First-principles data

Crystal & Space group & Case & Theory & Ionization potential [eV] \\
\hline
In2Ga3As3Sb2 & Cm & (010) surface, 8.5 Å film & DFT (r2SCAN) & 5.0 \\